Calculations on Sb_Si in sinoite (disilicon dinitride oxide) (charge 0, spin 1/2, about C1 symmetry, nucleus: Si with 1 O at 1.60 Å and 3 N at 1.69 to 1.75 Å, 3.07 Å from the atom with the most spin) with r²SCAN on HSE06 geometries yield a net spin on the atom (in its Voronoi cell) of 0.009 electrons.
Calculations on interstitial Ta in diamond cubic Si [Fd-3m] (charge 0, spin 1/2, about C3v symmetry, nucleus: Si with 4 Si at 2.36 Å, 5.93 Å from the atom with the most spin, mean of 3 alike) with r²SCAN on HSE06 geometries (remark: sensitive to the k-mesh) yield a net spin on the atom (in its Voronoi cell) of 0.007 electrons.